Computed values

[r2SCAN meta-GGA] IrCo3Ta4Ge4 (Pm): average nearest-neighbor distance around Co (CN = 4) = 2.365 Å, average nearest-neighbor distance around Ir (CN = 4) = 2.462 Å